First-principles data

compound & system & method & remark & highest occupied state relative to that of the ferroelectric Pca2_1 phase (anion alignment) [eV] & conduction-band-minimum shift from the polar Pca21 phase's value, anion-aligned [eV] \\
\hline
t-phase ZrO2 (space group P42/nmc) with 6.25 cation% Y and 3.12 cation% W & fully relaxed Zr29Y2WO64 supercell, one special quasi-random structure & HSE06 on r2SCAN+rVV10 geometries & not checked against measurements & -0.17 & 0.24 \\